DFT results

the surface reaction RhF<sub>6</sub>_ads → RhF<sub>5</sub>_ads + F_ads on Rh(111) with 9.9 × 10¹⁴ cm⁻² of preadsorbed H (cell cross-section 1.01 nm^2) was studied in rev-vdW-DF2, where its Rh-F distance in the transition state (breaking bond) equals 2.67 Å, its magnitude of the transition state's imaginary frequency (rigid slab) equals 66 cm-1, its net Bader charge on the adsorbate in the transition state equals -1.45 e and its zero-point correction to the forward barrier equals -0.02 eV.